DFT results

ZnAgYLa (110) surface [F4̄3m], 12.9-Å-thick slab
functional: HSEsol
calculated bandgap: 0.0 eV

MoWTa₂ [Fm3̄m], Mn on the Mo site, 1 in every 8 substituted
functional: optB88-vdW
electronic DOS in a window of about ±0.4 eV centered on the Fermi energy: 0.703 states/eV per atom